Mn17Fe12 (I-43m, No. 217); r2SCAN; G 63 GPa; modulus of elasticity 155 GPa
pyrochlore-type scandium disilicate, Ni interstitial; r2SCAN, against HSE06's band edges; defect donor level below the conduction band edge 1.88 eV; trap depth of the deepest defect level, relative to the nearest band edge 2.64 eV